Simulation summary

compound, symmetry, system, method, remark, result
isolated neutral Sc–Br atom pair, -, "Br → Sc (at rest), vs. E_lab, classical scattering on the repulsive part of V(r), lowest state found", scalar-relativistic r2SCAN, not checked against measurements, Sn at 278 eV 527 eV Å²; Sn at 833 eV 938 eV Å²; Sn at 2777 eV 1530 eV Å²; Sn at 8332 eV 2250 eV Å²
non-crystalline In–Ga–Zn oxide with [In]:[Ga]:[Zn] = 2:1:2, -, "Zn atom (bonded to 4 O; 2.57 Å from the defect) at an O vacancy (charge 0; the missing O was bonded to 1 In, 1 Ga and 2 Zn; nearest metals Zn at 1.5 Å, Ga at 1.7 Å, In at 1.9 Å, Zn at 2.6 Å and Zn at 3.6 Å)", r2SCAN, not checked against measurements; a learned potential made the glass; with the core hole its sign may differ, "initial-state Zn 1s binding energy relative to the average for zinc in the defect-free film 0.17 eV; Zn 1s binding energy shift in the initial-state approximation, relative to the same atom without the defect 0.11 eV"
"Lu,Nb-codoped polar orthorhombic HfO₂ (Pca2₁) with 6.25% Lu and 6.25% Nb on the cation sites", -, "zero external stress, single Hf₂₈Lu₂Nb₂O₆₄ SQS cell, concerted ferroelectric switching by O migration across the cation layers via Pbcm", r2SCAN, not checked against measurements, "polarization switching barrier 171.8 meV per formula unit; energy offset of the reversed-polarization state from the starting state, without dopant migration 1.0 meV per formula unit; Psp (half the switching charge along c) 69.0 μC cm⁻²"
Ru(cymene)(chd) adsorbed on Ru(0001) precovered with 5.7 NH per nm², -, "1.59 nm² cell, chd: 1,3-cyclohexadiene, cymene: p-cymene", rev-vdW-DF2, this method missed its lab check on clean surfaces; it binds differently on the clean surface, adsorption energy relative to that on the clean surface (positive = destabilized) 0.72 eV
amorphous SiO₂ surface at a coverage of 4.1 OH per nm², -, "O atom (in a molecule with no bond to the surface; bonded to C and Hf; accepting an H bond from O) of intact adsorbed Hf(MeCp)2Me(OMe), coverage = 0.69/nm2", PBEsol ΔSCF on r2SCAN+rVV10 geometries, "not checked against measurements; one small patch, and a learned potential made the glass; the surface is metastable, as it has a lower form", core-level O 1s binding-energy shift (relative to O bonded to C and Hf in gaseous Hf(MeCp)2Me(OMe)) 0.62 eV
(110)-oriented AlRu surface, "Pm3̄m, No. 221", unreconstructed surface, r2SCAN+rVV10 on rescaled PBEsol geometries, not checked against measurements, WF 4.83 eV
hydroxylated m-HfO₂(1̄11) with terminal and bridging OH coverages of 2.3 and 2.3 nm⁻², -, "C atom (bonded to H, N and C, and to Hf of the surface) of intact adsorbed pyrrole, coverage = 0.76/nm2", HSE06 ΔSCF on r2SCAN+rVV10 geometries, not checked against measurements, "core-level C 1s binding-energy shift (relative to C bonded to H, N and C in gaseous pyrrole) -0.60 eV"
F-for-O substitution in amorphous In-Zn oxide with 1 In to every 2 Zn, -, "EF at the CBM, chemical potentials referenced to ½F₂ and ½O₂", HSE06, "a learned potential made the glass; not checked against measurements; the sites that gave a value needn't be typical; some sites trap no further electrons; some of its traps are shallow in r2SCAN, and may ionise in a larger cell", SD of E_form over sites (charge state -1) 0.61 eV